Computed values

•Si≡C3 center with H added close to the interface of SiO$_{2}$ with (11$\bar{2}$0)-oriented 4H-SiC, 0.8 Å into the 4H-SiC from interface 1 by TASK (remark: one site in one model; one charge is only metastable; a lower structure may be missing; the same calculation in HSE06 missed its lab check) -> (+1/0) charge transition level above the VBM of 4H-SiC -0.25 eV